Calculated properties

Rb2KMnF6 (rubidium potassium manganese fluoride) (I4/mmm) by r2SCAN+U -> density 3.61 g/cm³
LiCdPO4 (Pna21) by r2SCAN -> energy of formation -2.3 eV per atom
TiAl3-type Pd3Tl (I4/mmm) by r2SCAN -> shear modulus 42 GPa, Young's modulus 114 GPa
defect chalcopyrite In2CdTe4 by HSE06 -> energy of formation -0.5 eV per atom
intermetallic TiMnPt (P4/nmm) by r2SCAN -> net moment 0.0 μB per atom
TlH2PO4 (P1) by optB86b-vdW -> energy of formation -1.6 eV per atom
Na2CeHgO4 (sodium cerium mercury oxide) (P2/c), no spin by r2SCAN -> volume 15 Å³ per atom
YInSe3 (R3m) by HSE06 -> calculated least direct gap 1.49 eV
intermetallic Co2Cu (R-3m), double counting: fixed, kelvin: 600 by PBEsol+DMFT at 600 K with a fixed double counting, paramagnetic -> paramagnet's gap by DMFT 0.0 eV, mass enhancement by DMFT 2.1, electronic heat capacity coefficient γ by DMFT, per formula unit 40.0 mJ/(mol K²), paramagnet's largest lasting local moment along one axis by DMFT 0.8 μB, largest instantaneous local moment along one axis by DMFT 1.61 μB
Ca3As4 (calcium arsenide) (Ibam) by r2SCAN -> energy of formation -1.1 eV per atom
Mg2TiO6Te (P-3) by r2SCAN+rVV10 -> shear modulus 41 GPa, Young's modulus 101 GPa
CrGdTeO6 (P-31c) by r2SCAN+U -> density 6.35 g/cm³, energy above competing phases -26 meV/atom
LaC6 (lanthanum carbide) (R-3m) by r2SCAN -> density 4.49 g/cm³, energy above competing phases -4 meV/atom, cohesive energy 7.23 eV/atom, states at Fermi level 0.24 per eV per atom
Ti2Y2O5S2 (I4/mmm) by PBE -> volume 15 Å³ per atom
Gd2Al7 (Imma) by r2SCAN -> largest atomic moment 7.17 μB, magnetisation 0.00 T, size of the spin polarisation at Fermi level 0.0 %, lead of parallel spins over the best other order -35 meV per magnetic atom
Ti2AuZn (I4/mmm) by r2SCAN -> largest atomic moment 0.78 μB, magnetisation 0.00 T, size of the spin polarisation at Fermi level 0.0 %, lead of parallel spins over the best other order -9 meV per magnetic atom
CoRhF6 (cobalt rhodium fluoride) (R-3), no spin by r2SCAN -> density 5.32 g/cm³, cohesive energy 3.89 eV/atom
NaLaO2 (sodium lanthanum oxide) (I41/amd) by r2SCAN -> electronic permittivity by r2SCAN 3.64
Li2GeO3 (Cmc21) by LDA -> energy of formation -2.2 eV per atom
CsBe2F5 (cesium beryllium fluoride) (P4132) by r2SCAN0 -> net moment 0.0 μB per atom
Pb2ZnWO6 (lead zinc tungsten oxide) (Pmn21) by an optimally tuned hybrid (PBE-based, with a spin-orbit correction) -> calculated excess of the least direct gap over the band gap, by the optimally tuned hybrid 0.06 eV
AlSe6Br3 (P-1) by r2SCAN+D4 -> calculated band gap 1.9 eV
KLi2MnS4 (potassium lithium manganese sulfide) (I-42m) by PBE -> energy of formation -0.9 eV per atom
zinc-blende CuCl by HSE06 -> calculated least direct gap 2.35 eV, density 4.07 g/cm³, energy above competing phases -101 meV/atom [measured: band gap 3.4 eV (zincblende), density 4.14 g/cm³ (cubic, 298 K)]
BaCaSe2 (barium calcium selenide) (R-3m) by r2SCAN+rVV10 -> energy of formation -2.3 eV per atom
elpasolite ScLiK2F6 (Fm-3m) by time-dependent LDA -> main peak of electron energy loss by TDDFT 27.3 eV
Li3EuMoN4 (P-43m) by r2SCAN -> net moment 0.7 μB per atom
rock-salt YSb (Fm-3m), no spin by PBE -> density 5.86 g/cm³, cohesive energy 4.62 eV/atom, states at Fermi level 0.14 per eV per atom [measured: YSb (Fm-3m): cohesive energy 911 kJ/mol (heats of formation); YSb (cubic, Fm-3m): density 5.97 g/cm³]
Lu2BeSe4 (lutetium beryllium selenide) (Fd-3m) by HSE06 -> calculated band gap 1.0 eV
K2CrCl4 (Cmce) by r2SCAN+U+rVV10 (remark: the magnetic order is undecided) -> net moment 0.6 μB per atom
BaLaScO4 (barium lanthanum scandium oxide) (Aem2) by PBE -> density 5.80 g/cm³, energy above competing phases 27 meV/atom, cohesive energy 6.48 eV/atom
CsYMnS3 (cesium yttrium manganese sulfide) (Cmcm) by r2SCAN+rVV10 -> energy of formation -1.8 eV per atom